Computed values

[B3LYP-D4/C-PCM with no outer waters] [Hf(C4H3O5)(OH)(H2O)3] (solvent: water), distorted capped octahedral, singlet, ligand bound by 1 alcohol O and 2 carboxyl O; ligand, in any protonation state: L-malate: largest harmonic wavenumber = 3835 cm-1